| formula | symmetry | method | energy relative to the Cm order with 56% unlike pairs [meV/atom] |
|---|---|---|---|
| monoclinic MgZnO₂ | Cm, no. 8 | rigid-ion Morse (force field) | 0.913 |